DFT results

RuZn₄ (No. 87)
functional: PBEsol
softest optical mode frequency at q = 0 (negative if unstable): 117.4 cm⁻¹

LaAuAl (No. 44)
functional: PBEsol
softest optical mode frequency at q = 0 (negative if unstable): 51.32 cm⁻¹

Ti₂CoCu (No. 225)
functional: PBEsol
softest optical mode frequency at q = 0 (negative if unstable): 83.30 cm⁻¹

Ga₅P₂As₂Sb (No. 5)
functional: MACE-MPA-0+D3(BJ) (machine-learned potential)
softest optical mode frequency at q = 0 (negative if unstable): 83.63 cm⁻¹

Rb₂NaIrBr₆ (No. 164)
functional: PET-OMAD-S+D3(BJ) (machine-learned potential)
softest optical mode frequency at q = 0 (negative if unstable): 23.61 cm⁻¹

YSc₂Hf₃N₆ (No. 12)
functional: PBEsol
softest optical mode frequency at q = 0 (negative if unstable): 142.5 cm⁻¹

NiCu₈Ga₆ (No. 148)
functional: PET-OMat-S (machine-learned potential)
softest optical mode frequency at q = 0 (negative if unstable): 26.62 cm⁻¹

Sc₂Ge (No. 129)
functional: MACE-MPA-0 (machine-learned potential)
softest optical mode frequency at q = 0 (negative if unstable): 96.45 cm⁻¹

LiCdInSe₃ (No. 8)
functional: MACE-MPA-0 (machine-learned potential)
softest optical mode frequency at q = 0 (negative if unstable): 42.75 cm⁻¹

Ba₆IrPt (No. 148)
functional: PET-OMat-S (machine-learned potential)
softest optical mode frequency at q = 0 (negative if unstable): 39.47 cm⁻¹

K₂TlPO₄ (No. 44)
functional: PBEsol
softest optical mode frequency at q = 0 (negative if unstable): 28.22 cm⁻¹

Ir₃CuAl₄ (No. 123)
functional: MACE-MPA-0 (machine-learned potential)
softest optical mode frequency at q = 0 (negative if unstable): 66.28 cm⁻¹

Pd₅Au₂Te (No. 139)
functional: PBEsol
softest optical mode frequency at q = 0 (negative if unstable): 73.56 cm⁻¹

Ti6AuGa5 (Immm)
functional: PET-MAD-S 1.6 (machine-learned potential)
softest optical mode frequency at q = 0 (negative if unstable): 96.88 cm⁻¹

NiAu5In4 (C2/m)
functional: MACE-MPA-0 (machine-learned potential)
softest optical mode frequency at q = 0 (negative if unstable): 31.44 cm⁻¹

MgNbPt2 (P4/mmm)
functional: PBEsol
softest optical mode frequency at q = 0 (negative if unstable): 91.71 cm⁻¹